DFT results

DFT (PBE) run on InO7ScSi2 (C2) finished: calculated E_g^dir = 3.496 eV